First-principles data

Crystal & Case & Theory & Remark & Result \\
\hline
the 180° domain wall on (010) in polar orthorhombic (Pca21) Hf0.806Ti0.194O2 & with the tetragonal pattern kept and the polar layers in register, one random arrangement of 216 sites & PBEsol on r²SCAN+rVV10 geometries & not checked against measurements & EDW 230 mJ/m²; mean areal barrier for coherent one-step wall motion, with oxygen staying within its cation tetrahedron 56 mJ/m² \\
w-AgI with a 180° domain wall on (11-20) & inversion domain boundary of armchair type, +3% equibiaxial strain ⊥ c & HSE06 on r²SCAN+rVV10 geometries & not checked against measurements; the functionals may have ended in unlike forms of the wall & EDW 64.2 mJ/m² \\
180° polarization domain wall on the (010) plane of orthorhombic Hf0.889Y0.056Nb0.056O2 (space group No. 29, Pca2_1) & same tetragonal pattern on both sides, polar layers in registry, one random alloy configuration, 216-site supercell & r²SCAN on r²SCAN+rVV10 geometries & not checked against measurements; a lower form on the path isn't counted & EDW 313 mJ/m² \\